{"compound": "hexagonal perovskite Ba5Nb4O15", "method": "HSE06 hybrid DFT", "calculated Eg [eV]": 4.27, "experiment": "band gap = 3.8 eV"}
{"compound": "triclinic Sc5TeSe5", "space_group": "P-1", "system": "V_Se^× (site 1 of 3), 33-atom cell", "method": "r2SCAN meta-GGA", "mean outward displacement of first-shell atoms from the defect site [Å]": 0.253, "displacement d_max of the most displaced host atom [Å]": 0.265}